Simulation summary

| formula | theory | remark | hole barrier height [eV] |
|---|---|---|---|
| crystalline MoZrN2 on an a-Al2O3 substrate | r²SCAN with HSE06 band edges | a learned potential made the glass; doubtful | 4.91 |